Calculated properties

## ScRhS3 (R-3)
r²SCAN results
V/N: 19.6 Å³ per atom

## TaV2C2 (P6_3/mmc)
r²SCAN results
V/N: 11.2 Å³ per atom

## Ti4Ru7Sn4 (P-43m)
r²SCAN results
formation energy: -0.59 eV/atom

## Li3Ta3Pd2Pt4 (Cm)
r²SCAN results
incompressibility: 89 GPa

## NiScAsO6 (P312), compare: mixture
PBE against the same mixture results
E(compound) − E(competing-phase mixture) in DFT-PBE: -66 meV/atom

## SrHfF6 (Fm-3m)
HSE06 results
formation energy: -4.05 eV/atom

## NaLi2VO4 (I-42m)
r2SCAN+D3 results
calculated electronic band gap: 4.19 eV

## InTaOBr4 (P4)
r²SCAN results
mass per unit volume: 5.13 g cm⁻³
energy relative to competing phases: 58 meV/atom
cohesive energy (E_coh): 4.02 eV/atom

## MnRe2O8 (C2/m)
PBEsol+DMFT at 600 K, paramagnetic results
highest DMFT-calculated instantaneous local moment along the quantization axis: 4.80 μB
largest PM-state long-lived site magnetic moment along one axis calculated with DMFT: 4.8 μB
DMFT band gap in the paramagnetic phase: 2.9 eV

## lithium rhodate(IV) (C2/m), double counting: following, kelvin: 600
PBEsol+DMFT at 600 K, paramagnetic results
paramagnetic DMFT band gap: 0.0 eV
DMFT mass enhancement: 1.8
γ_DMFT per f.u.: 30.2 mJ/(mol K²)
largest PM-state long-lived site magnetic moment along one axis calculated with DMFT: 0.6 μB
highest DMFT-calculated instantaneous local moment along the quantization axis: 1.40 μB

## Na2Os2O9 (R-3)
r²SCAN results
V/N: 14.9 Å³ per atom

## Rb2AgNbS4 (Fddd)
r2SCAN+rVV10 results
mass per unit volume: 3.59 g cm⁻³
energy relative to competing phases: 24 meV/atom
cohesive energy (E_coh): 4.15 eV/atom